First-principles data

[r²SCAN] ordered Hf₀.₇₅Zr₀.₂₅O₂ (I4̄2m, No. 121), silicon replacing hafnium (Si(Hf)) (site 2 of 2), on 1 of 6 sublattice sites: a-axis lattice constant = 5.006 Å, c lattice constant = 10.44 Å, average distance from the impurity site to the 4 nearest atoms = 1.677 Å, lattice volume change on a per-atom basis = -1.180 %
[GGA-PBE] ordered Cd₀.₅Zn₀.₅S₀.₅Se₀.₅ (P3m1, No. 156), at a (0001) biaxial strain of -1%, indices referred to the ordered structure's axes: a-axis lattice constant = 4.079 Å, c lattice constant = 6.812 Å
[GGA-PBE] MgZnAl4O8 (I-4m2), Sn substituting for Al, 1 in 8: a-axis lattice constant = 5.890 Å, c lattice constant = 8.306 Å, average distance from the impurity site to the 6 nearest atoms = 2.186 Å, lattice volume change on a per-atom basis = 5.574 %
[GGA-PBEsol] 3C-silicon carbide: a-axis lattice constant = 4.356 Å, density = 3.222 g/cc, average nearest-neighbour interatomic distance = 1.886 Å, minimum pair distance r_min (H atoms omitted) = 1.886 Å; vs experimental value: a = 4.36 Å (3C, 300 K), density = 3.2 g/cm³ (cubic, 298 K)